Calculated properties

With PBEsol, we obtain for a neutral missing Ti atom (VTi) in TiNi$_9$Si$_2$ (titanium nickel silicide) (P4/mmm) (48-atom cell, μ$_i$ = μ$_i$(pure element)) a ΔE$_f$ of 4.05 eV.
Calculations on a neutral Mg vacancy (site 1 of 2) in Mg2PtGaO6 (R3) (40-atom cell, from the pure elements) with MACE-MPA-0 (machine-learned potential) yield a ΔE$_f$ of 7.61 eV.
With r2SCAN, we obtain for a neutral missing As atom (VAs) (site 1 of 3) in In$_2$NAs (P1) (24-atom cell, μ$_i$ = μ$_i$(pure element)) a ΔE$_f$ of 1.69 eV.
Calculations on a neutral H interstitial in La5GeSe4 (I4/m) (30-atom cell, from the pure elements) with r²SCAN-L (remark: doubtful: it includes the strain energy of another functional's geometry) yield a ΔE$_f$ of -0.07 eV.